Sr2ZnRuO5 [Cmc21] by r2SCAN shifted to the HSE06 gap => refractive index n along [100] at λ = 589 nm 2.39, refractive index at 589 nm for light polarized along b 2.29, refractive index n_c at 589 nm 2.08
CsFeGaF6 [Imma] by r2SCAN+U shifted to the HSE06 gap => refractive index n along [100] at λ = 589 nm 1.51, refractive index at 589 nm for light polarized along b 1.50, refractive index n_c at 589 nm 1.51
Rb3(O2)F5 [Cc] by r2SCAN shifted to the HSE06 gap => refractive index at 14° from [001] at a wavelength of 589 nm 1.38, index of refraction at 32° to the a-axis for a wavelength of 589 nm 1.41, refractive index at 589 nm for light polarized along b 1.58
C17H15N2O2 [Cc] by r2SCAN+rVV10 shifted to the HSE06 gap => refractive index at 589 nm for light polarized along b 1.65, refractive index at 14° from [001] at a wavelength of 589 nm 2.00, index of refraction at 13° to the a-axis for a wavelength of 589 nm 2.35
KAs2 [C2/m] by r2SCAN+rVV10 shifted to the HSE06 gap => refractive index n at 589 nm for polarisation normal to (100) 2.77, refractive index at 589 nm for light polarized along b 3.68, refractive index n_c at 589 nm 3.73
Na2WS4 [I-42m] by r2SCAN+rVV10 shifted to the HSE06 gap => ordinary refractive index at 589 nm 2.68, refractive index n_c at 589 nm 2.73
KVNiAs2 [I-4m2] by r2SCAN shifted to the HSE06 gap => ordinary refractive index at 589 nm 3.10, refractive index n_c at 589 nm 2.58
Ba3Sr3As2P4 [P-62m] by r2SCAN+rVV10 shifted to the HSE06 gap => ordinary refractive index at 589 nm 2.99, refractive index n_c at 589 nm 3.77
Cs2Se2 [Pbam] by r2SCAN+rVV10 shifted to the HSE06 gap => refractive index n along [100] at λ = 589 nm 2.21, refractive index at 589 nm for light polarized along b 2.36, refractive index n_c at 589 nm 2.03
SrIn(BF4)F2 [P1] by r2SCAN+rVV10 shifted to the HSE06 gap => refractive index at 24° from [001] at a wavelength of 589 nm 1.58, refractive index for 589 nm light polarised at an angle of 15° to the b-axis 1.61, index of refraction at 20° to the a-axis for a wavelength of 589 nm 1.64
C24H24N4O4Si [P-1] by r2SCAN+rVV10 shifted to the HSE06 gap => index of refraction at 11° to the a-axis for a wavelength of 589 nm 1.61, refractive index for 589 nm light polarised at an angle of 23° to the b-axis 1.84, refractive index at 24° from [001] at a wavelength of 589 nm 1.92
C4H8N2NiO6 [P21/c] by r2SCAN+U+rVV10 shifted to the HSE06 gap => refractive index at 589 nm for light polarized along b 1.53, index of refraction at 29° to the a-axis for a wavelength of 589 nm 1.58, refractive index at 57° from [001] at a wavelength of 589 nm 1.64